Computed values

r2SCAN+rVV10 run on K2Na2BaSb2 (P-6m2, no. 187) finished: volume per atom = 35 Å^3/atom
r2SCAN meta-GGA run on NaCdVO4 (Cmcm) finished: density = 4.44 g cm⁻³, energy above the convex hull of competing phases = -36 meV per atom, energy of cohesion = 4.80 eV atom⁻¹